DFT results

Q: What does rev-vdW-DF2 give for iodine loss from adsorbed SiBr2I2 (SiBr2I2* → SiBr2I* + I*) on the Si/Ti-terminated C54-TiSi2(131) slab with bulk axes a < b < c (remark: it probably has a faster way to split; a reactant or product has no intact minimum; further bonds break past the saddle)?
A: The Si-I distance in the transition state (breaking bond) is 3.39 Å, the magnitude of the transition state's imaginary frequency (rigid slab) is 52 cm-1 and the net Bader charge on the adsorbate in the transition state is -1.09 e.

Q: What does rev-vdW-DF2 give for SiI2CH3(ads) → SiICH3(ads) + I(ads) on Si-terminated Mo5Si3(110)?
A: The Si-I distance in the transition state (breaking bond) is 2.76 Å, the magnitude of the transition state's imaginary frequency (rigid slab) is 9 cm-1, the net Bader charge on the adsorbate in the transition state is -0.27 e and the zero-point correction to the forward barrier is -0.01 eV.